First-principles data

Crystal; System; Method; Remark; Result
the reaction Si2Cl6* → SiCl2SiCl3* + Cl* on Si-terminated IrSi(011) (axes b < a < c); -; RPBE//rev-vdW-DF2; the reactant is unbound in this method, so this means little; activation barrier from the adsorbed reactant 1.11 eV
2×1-reconstructed Si(100) with both atoms of each dimer terminated by one H apiece; reaction Si-H* + Hf(MeCp)2Me(OMe) → Si-Hf(MeCp)2(OMe)* + CH4 (Hf(MeCp)2Me(OMe) = methoxo(methyl)bis(methylcyclopentadienyl)hafnium), 10 Pa gas pressure, 1.18 nm² cell; transition-state theory on HSE06-D3(BJ)//r2SCAN+rVV10; "r2SCAN+rVV10 missed its lab check on sticking probabilities; with estimated vibrations"; "log10 of the net rate per site in s⁻¹, ignoring competing reactions (150 °C) -7.7; log10 of the net rate per site in s⁻¹, ignoring competing reactions (250 °C) -6.6; log10 of the net rate per site in s⁻¹, ignoring competing reactions (350 °C) -5.8; log10 of the net rate per site in s⁻¹, ignoring competing reactions (450 °C) -5.2"
bare Ru(0001); "reaction HfCp2Cl2 → Hf(C5H5)2Cl* + Cl* (HfCp2Cl2 = dichlorobis(cyclopentadienyl)hafnium) at a full inhibitor layer of bis(dimethylamino)dimethylsilane (bound by SiMe2(NMe2)2 → SiC6H17N2* + ½ H2; 1.9 per nm²), 1.57 nm² cell"; r2SCAN+rVV10; "an unconfirmed saddle; its electronic state is in doubt; the inhibitors move aside, over an unknown barrier"; "reacting Hf-Cl distance at the transition state 3.54 Å; reacting Cl-Ru distance at the transition state 2.57 Å"
NiCp(NO) adsorbed on Ni(111); -; rev-vdW-DF2; this method missed its lab check; "adsorption energy (negative if bound) -2.17 eV; formation energy (against Ni(s), CH4(g), NH3(g), H2O(g) and H2(g)) 7.02 eV"